formula & space group & case & method & energy of cleavage [J/m²] \\
\hline
GaNi$_3$Te$_2$ & P6$_3$/mmc & nanosheet, layer count 4 & r2SCAN+rVV10 & 0.47 \\